First-principles data

- bare (111)-oriented platinum surface, ordered monolayer of the sulfonic acid C8H18O3S (R-SO3H → RSO3* + ½ H2, R = octyl), surface density 3.75 molecules per nm², 1 in each cell: rev-vdW-DF2 (remark: this kind of calculation missed its lab check; such tilts were far too large) tail-group tilt (from surface normal) 45 °